DFT results

* bare β-Si3N4(0001), Si atom (bonded to 4 O, and to N of the surface) of intact adsorbed Si(OEt)4, coverage 0.67 per nm²: r²SCAN ΔSCF on r²SCAN+rVV10 geometries (remark: its lab check passed, but had no case like this; the surface is metastable, as it has a lower form; partly dissociated, with a bond stretched by over 18%) Si 2p3/2 BE (vs. E_vac of the adsorbate-free surface, one-point calibration to experiment) 108.63 eV, Si 2p3/2 core-level shift with respect to the substrate line 1.82 eV, initial-state contribution to the Si 2p3/2 core-level shift relative to the substrate peak 1.42 eV, final-state contribution to the Si 2p3/2 core-level shift relative to the substrate peak 0.40 eV
* non-crystalline HfO2 carrying 6.7 OH per nm² of surface, Si atom (in I3Si; bonded to 3 I, and to O of the surface) of reacted SiI4 (split into I3Si (on O) and I (on Hf)), adsorption density 0.84 nm⁻²: r²SCAN ΔSCF on r²SCAN+rVV10 geometries (remark: its lab check passed, but had no case like this; one small patch, and a learned potential made the glass; other products may be lower) Si 2p3/2 BE (vs. E_vac of the adsorbate-free surface, one-point calibration to experiment) 106.87 eV
* α-cristobalite SiO2(101) with 4.9 Si-H sites per nm², surface Si atom (bonded to 3 O, and to O of the adsorbate; 0.5 Å below the adsorbate-free surface's top heavy atom) beside reacted acetic acid (turned into C2H5O2 (with H from the slab, on Si)), adsorption density 0.61 nm⁻²: r²SCAN ΔSCF on r²SCAN+rVV10 geometries (remark: its lab check passed, but had no case like this; other products may be lower) Si 2p3/2 BE (vs. E_vac of the adsorbate-free surface, one-point calibration to experiment) 108.17 eV, Si 2p3/2 core-level shift with respect to the substrate line -0.20 eV, initial-state contribution to the Si 2p3/2 core-level shift relative to the substrate peak -0.19 eV, final-state contribution to the Si 2p3/2 core-level shift relative to the substrate peak -0.01 eV
* bare Si(100), with buckled dimers (p(2×2)), surface Si atom (bonded to 3 Si, and to Mo of the adsorbate; 0.4 Å below the adsorbate-free surface's top heavy atom) beside reacted MoO2Cl2 (split into ClMoO2 (on Si) and Cl (on Si)), coverage 0.85 per nm²: HSE06 ΔSCF on r²SCAN+rVV10 geometries (remark: its lab check passed, but had no case like this; other products may be lower) Si 2p3/2 BE (vs. E_vac of the adsorbate-free surface, one-point calibration to experiment) 104.04 eV, Si 2p3/2 core-level shift with respect to the substrate line -0.25 eV
* bare NiSi(010), in the setting Pnma, whose b is the shortest axis, surface Si atom (bonded to 4 Ni and Si, and to Cl of the adsorbate; 0.1 Å above the adsorbate-free surface's top heavy atom; one of 2 alike) beside reacted WCl5 (split into Cl4W (on Ni and Si) and Cl (on Si)), coverage 0.89 per nm²: r²SCAN ΔSCF on r²SCAN+rVV10 geometries (remark: its lab check passed, but had no case like this; the thin slab distorts; the surface is metastable, as it has a lower form; other products may be lower) binding energy of the Si 2p3/2 photoemission line (zero at the Fermi level, calibrated using one measured line) 99.82 eV, Si 2p3/2 core-level shift with respect to the substrate line 0.26 eV, initial-state contribution to the Si 2p3/2 core-level shift relative to the substrate peak 0.16 eV, final-state contribution to the Si 2p3/2 core-level shift relative to the substrate peak 0.10 eV
* ZnO(0001) (wurtzite, hydroxylated, 5.6 bridging OH/nm²), Si atom (in Cl5Si2; bonded to 2 Cl and Si, and to O of the surface) of reacted Si2Cl6 (split into Cl5Si2 (on O) and Cl (on Zn)), adsorption density 0.92 nm⁻²: HSE06 ΔSCF on r²SCAN+rVV10 geometries (remark: its lab check passed, but had no case like this; the slab has an unscreened polarization field; the slab's own field lowers the top's lines by roughly 0.2 eV against the substrate's; other products may be lower) Si 2p3/2 BE (vs. E_vac of the adsorbate-free surface, one-point calibration to experiment) 105.79 eV
* hydroxyl-covered (0001) face of alpha-Al2O3 bearing 15.3 bridged OH groups per square nanometre, Si atom (in a molecule with no bond to the surface; bonded to 2 N and 2 C) of intact adsorbed SiMe2(NMe2)2, adsorption density 0.73 nm⁻²: r²SCAN ΔSCF on r²SCAN+rVV10 geometries (remark: its lab check passed, but had no case like this) Si 2p3/2 BE (vs. E_vac of the adsorbate-free surface, one-point calibration to experiment) 105.56 eV